1. CaIn (space group I4/mmm, No. 139): r²SCAN width of the hyperbolic region 0.00 eV, average interband ε₂ between 800 and 2500 nm 39
2. Sc3Cu2Ga (space group P4/mmm, No. 123): r²SCAN width of the hyperbolic region 0.00 eV, average interband ε₂ between 800 and 2500 nm 23
3. Na3PoS2 (space group Ibam, No. 72): r²SCAN+rVV10 width of the hyperbolic region 0.90 eV, average interband ε₂ between 800 and 2500 nm 1.8
4. BaNiZn2 (space group Cmcm): r²SCAN width of the hyperbolic region 0.00 eV, average interband ε₂ between 800 and 2500 nm 32
5. Hf2TaPd (space group P4/mmm): r²SCAN width of the hyperbolic region 0.00 eV, average interband ε₂ between 800 and 2500 nm 44
6. BaIn6 (space group P4/nbm, No. 125): r²SCAN width of the hyperbolic region 0.00 eV, average interband ε₂ between 800 and 2500 nm 39
7. Mg4Sn5 (space group I4/mmm): r²SCAN width of the hyperbolic region 0.00 eV, average interband ε₂ between 800 and 2500 nm 86
8. Rb3Ag2Br7 (space group I4/mmm, No. 139): r²SCAN+rVV10 width of the hyperbolic region 0.40 eV, average interband ε₂ between 800 and 2500 nm 5.8
9. Fe3GaAl (space group R-3m, No. 166): r²SCAN width of the hyperbolic region 0.00 eV, average interband ε₂ between 800 and 2500 nm 35
10. Ca5Mg4In (space group P4/mmm, No. 123): r²SCAN width of the hyperbolic region 0.00 eV, average interband ε₂ between 800 and 2500 nm 11
11. hexagonal Ce3Al: r²SCAN width of the hyperbolic region 0.00 eV, average interband ε₂ between 800 and 2500 nm 55
12. Pd3Ga2 (space group I4/mmm, No. 139): r²SCAN width of the hyperbolic region 0.00 eV, average interband ε₂ between 800 and 2500 nm 14
13. Mg3Au2Zn4 (space group C2/m, No. 12): r²SCAN width of the hyperbolic region 0.00 eV, average interband ε₂ between 800 and 2500 nm 38
14. GaBi2 (space group P6/mmm, No. 191): r²SCAN+rVV10 width of the hyperbolic region 0.00 eV, average interband ε₂ between 800 and 2500 nm 41
15. Sc3Zn2Al (space group P4/mmm, No. 123): r²SCAN width of the hyperbolic region 0.00 eV, average interband ε₂ between 800 and 2500 nm 15
16. Mg3IrGa3 (space group C2/m): r²SCAN width of the hyperbolic region 0.00 eV, average interband ε₂ between 800 and 2500 nm 44